Within hybrid DFT (HSE06), the Ti2MoAl(110) surface (P4/mmm) (slab thickness = 11.4 Å) is found to have a work function of 4.6 eV.

Within PET-MAD-S 1.6 (machine-learned potential), A15 Nb3Ga (Pm-3n) is found to have an energy of formation of -0.2 eV per atom.

the FeNb2O6(010) surface (C2/m) (slab thickness = 5.6 Å) was studied in DFT (r2SCAN), where its surface energy equals 1.0 J/m².

Mn substituting for Ni in PdNiGe (P4/nmm) (1 in 8) was studied in DFT (r2SCAN), where its lattice constant a equals 3.622 Å, its lattice constant c equals 6.257 Å, its mean distance from the doped site to its 8 nearest neighbours equals 2.504 Å and its change in volume per atom equals 1.357 %.

Within PET-OMat-S+D3(BJ) (machine-learned potential), a N-for-Se substitution (NSe) (site 3 of 5) in Hf3Ti2Se10 (P-3m1) (1-in-30 replacement) is found to have a substitution energy of 0.4 eV.

Within optPBE-vdW, Cd5S3Te2 (R3m) (remark: doubtful: it includes the strain energy of another functional's geometry) is found to have an energy of formation of -0.6 eV per atom.

A Cs-for-Ra substitution (CsRa) in RaAl2Te4 (I422) (1-in-4 replacement) was studied in DFT (PBEsol), where its substitution energy equals 2.4 eV.

BaAuNiSn2 (P4/nmm) was studied in hybrid DFT (HSE06) (remark: doubtful: it includes the strain energy of another functional's geometry), where its energy of formation equals -0.5 eV per atom.

Within DFT (r2SCAN), SrScAgSeTe2 (Cmcm) is found to have a lattice constant a of 4.299 Å, a lattice constant b of 14.35 Å and a lattice constant c of 10.69 Å.

Within DFT (r2SCAN), a Ti-for-Ir substitution (TiIr) in D019 WIr3 (1-in-18 replacement) is found to have a lattice constant a of 5.510 Å, a lattice constant c of 4.410 Å, a mean distance from the doped site to its 12 nearest neighbours of 2.737 Å and a change in volume per atom of 0.406 %.

Within hybrid DFT (HSE06), the KCuTe(11-20) surface (P-6m2) (slab thickness = 11.0 Å) is found to have an ionization potential of 4.4 eV.

Within DFT (r2SCAN), Mn4Fe2Pd2CoNi3 (I4mm) is found to have a density of states within about 0.4 eV of the Fermi level of 0.481 states/eV per atom, a spin polarisation near the Fermi level of -43.37 %, a largest spin moment on one atom of 3.993 μB and an energy of mixing from Mn2FePdNi2 and Mn2FePdCo2 in the P4mm structure of -14.21 meV/atom.

Within DFT (PBEsol), a Sc-for-Zr substitution (ScZr) in Zr3TiWSi3 (P-6c2) (1-in-12 replacement) is found to have a density of states within about 0.4 eV of the Fermi level of 0.575 states/eV per atom.

Within DFT (r2SCAN), the Mg2ZrRh(100) surface (I4/mmm) (slab thickness = 10.7 Å) is found to have a work function of 3.7 eV.

Within HISS, a film with its surfaces parallel to the (110) planes of HfZrAg2 (around 7 angstroms thick, outermost zirconium swapped out for niobium) is found to have a work function of 4.1 eV.

V3Cr (Immm) was studied in PET-OMat-S (machine-learned potential), where its lowest optical phonon at the zone centre (negative if imaginary) equals 212.4 cm⁻¹.

Within HSEsol, the (010) surface of MgCdHgTe3 (Cm) (6.9 Å film) is found to have an ionization potential of 5.8 eV.

Within DFT (PBEsol), La2Y4Sn3O2 (I4/mmm) (remark: without LO-TO splitting) is found to have a top optical phonon of 339 cm⁻¹.

Within r²SCAN+rVV10, an Ag-for-Bi substitution (AgBi) in MgBi2O6 (P42/mnm) (1-in-8 replacement) is found to have a substitution energy of 5.4 eV.

the Fe2Pd6Au(001) surface (Fmmm) (slab thickness = 11.7 Å) was studied in hybrid DFT (HSE06), where its calculated band gap equals 0.0 eV.

Within r²SCAN+rVV10, LuNiAl2 (Cmcm) is found to have a density of states within about 0.2 eV of the Fermi level of 0.373 states/eV per atom.

Within hybrid DFT (HSE06), the CoGa2(010) surface (Fddd) (slab thickness = 8.7 Å) (remark: doubtful: it includes the strain energy of another functional's geometry) is found to have a surface energy of 1.5 J/m².

Within N12-SX, Y2Pd3ZnSi4 (P-4m2) is found to have a density of states within about 0.4 eV of the Fermi level of 0.260 states/eV per atom.

Within hybrid DFT (HSE06), SbTe (P-3m1) is found to have a calculated gap between filled and empty levels of 0.102 eV.